Q: What does rVV10 give for the point defect As_S (site 5 of 5) in Sn4S5SeTe2 (space group Pm, No. 6) (site fraction 1/10)?
A: The substitution energy is 0.9 eV.

Task: estimate the r²SCAN+SOC result for In substituting for Sb in CaPt7Sb2P2 (space group I4/mmm) (1 in 4) (remark: doubtful: it includes the strain energy of another functional's geometry).
Answer: substitution energy 0.0 eV

Q: What does DFT (PBEsol) give for Al substituting for Fe (next to 8 Fe) in Fe3Ge (space group Fm-3m) (1 in 24)?
A: The substitution energy is -0.2 eV.

Q: What does r²SCAN+SOC give for the point defect Pt_Pd (11-fold site) in Pd6ZrSi4 (space group P-6m2, No. 187) (site fraction 1/36) (remark: doubtful: it includes the strain energy of another functional's geometry)?
A: The substitution energy is -0.2 eV.

Q: What does r²SCAN+rVV10 give for the point defect Al_Co in SnCoCuS4 (space group Imma, No. 74) (site fraction 1/4) (remark: doubtful: it includes the strain energy of another functional's geometry)?
A: The substitution energy is -2.0 eV.

Q: What does MACE-MPA-0 (machine-learned potential) give for the point defect Nb_Ta (site 1 of 2) in Ta2YLaO8 (space group C2, No. 5) (site fraction 1/4)?
A: The substitution energy is 0.9 eV.

Task: estimate the DFT (PBEsol) result for the point defect Ag_Ru in Ni3Ru3Mo2 (space group P-6m2, No. 187) (site fraction 1/9).
Answer: substitution energy 1.4 eV

Task: estimate the HSE06 hybrid DFT result for Mo substituting for Y (12-fold site) in YSi3 (space group I4/mmm) (1 in 8).
Answer: substitution energy 3.7 eV

Task: estimate the HSE06 hybrid DFT result for the point defect C_B in Co21Mn2B6 (space group Fm-3m, No. 225) (site fraction 1/6) (remark: doubtful: it includes the strain energy of another functional's geometry).
Answer: substitution energy 1.0 eV

Q: What does DFT (PBEsol) give for Br substituting for O (4-fold site) in Zr3GeO8 (space group Fmm2) (1 in 16)?
A: The substitution energy is 6.4 eV.

Q: What does DFT (PBEsol) give for the point defect Cl_P in TaP (space group I4_1md, No. 109) (site fraction 1/18) (remark: doubtful)?
A: The substitution energy is 2.1 eV.

Q: What does r²SCAN+rVV10 give for Si substituting for N in InAl2NAs2 (space group Cm) (1 in 6)?
A: The substitution energy is 2.3 eV.